formula  symmetry  case  theory  result
Bi2MnCrO6 (bismuth manganese chromium oxide)  P1, #1  -  r2SCAN+U  first-order pressure coefficient of the electronic gap 0.1 meV/GPa; calculated hydrostatic deformation potential of the gap (dE_g/dlnV) -0.01 eV; calculated dE_g^dir/d ln V -0.38 eV; volume scaling exponent of the magnetic moment 0.14; bulk modulus B 108 GPa
Y6PdSb2  P-62m  121Sb Mössbauer spectrum  r2SCAN+rVV10  isomer shift (IS) at the Sb site relative to InSb 1.74 mm/s; quadrupole coupling eQV_zz at the Sb site 1.41 mm/s; Sb-site V_zz -3.22 ×10²¹ V/m²; EFG asymmetry (Sb) 0.00